Computed values

r2SCAN+D3(BJ) run on monoclinic ordered InTe0.5S0.5 (Cm) finished: lattice constant a = 7.116 Å, lattice constant b = 4.110 Å, lattice constant c = 8.832 Å, density = 5.196 g/cm³, mean distance to the nearest neighbour = 2.688 Å, mean distance from In to its 4 nearest neighbours = 2.714 Å